Calculated properties

1. In2SeS, sheet: BLYP calculated E_gap 1.05 eV
2. W3ZrSi8 [Cm]: DFT (PBEsol) calculated E_gap 0.00 eV